reaction MoCp(CO)2(NO)(g) + 5 H2O2(g) → Mo(s) + 6 CO2(g) + CO(g) + 15/2 H2(g) + 1/2 N2(g) by RPBE//rev-vdW-DF2 (remark: this method missed its lab check, putting depositions too far uphill) => electronic reaction energy -14.31 eV, reaction free energy with each gas at 1 bar (200 °C) -20.91 eV, reaction free energy with each gas at 1 bar (300 °C) -21.97 eV, reaction free energy with each gas at 1 bar (400 °C) -23.04 eV
reaction Rh(hfac)(CO)2(g) + 1/2 SiH4(g) → Rh(s) + 1/2 SiH3OC(CF3)(CHC(CF3)(O))(g) + 1/2 Hhfac(g) + 2 CO(g), Hhfac: hexafluoroacetylacetone (enol), hfac: hexafluoroacetylacetonate by rev-vdW-DF2 (remark: this method missed its lab check, putting depositions too far uphill) => electronic reaction energy 1.05 eV, reaction free energy with each gas at 1 bar (200 °C) -0.13 eV, reaction free energy with each gas at 1 bar (300 °C) -0.36 eV, reaction free energy with each gas at 1 bar (400 °C) -0.59 eV
the reaction TiBr4(g) + 3 Al(CH3)3(g) → Al3Ti(s) + 5/2 C2H6(g) + 4 CH3Br(g) by RPBE//rev-vdW-DF2 (remark: this method missed its lab check, putting depositions too far uphill) => electronic reaction energy 2.30 eV, reaction free energy with each gas at 1 bar (200 °C) 2.02 eV, reaction free energy with each gas at 1 bar (300 °C) 1.91 eV, reaction free energy with each gas at 1 bar (400 °C) 1.82 eV
the reaction 3 RhCp(CO)2(g) + 4 SiH4(g) → Rh3Si4(s) + 3 CpH(g) + 6 CO(g) + 13/2 H2(g) by optB88-vdW//rev-vdW-DF2 (remark: this method missed its lab check, putting depositions too far uphill) => electronic reaction energy -1.23 eV, reaction free energy with each gas at 1 bar (200 °C) -6.56 eV, reaction free energy with each gas at 1 bar (300 °C) -7.59 eV, reaction free energy with each gas at 1 bar (400 °C) -8.62 eV